Computed values

With HLE17, we obtain for ordered Sc2Se1.5Te0.25S1.25 in P2/m a calculated band gap of 1.4 eV.

Calculations on a freestanding sheet of ordered Zr0.25Ti0.75SSe with rev-vdW-DF2 (remark: doubtful: it includes the strain energy of another functional's geometry) yield an energy of mixing from TiSSe and ZrSSe as such sheets of 16.80 meV/atom.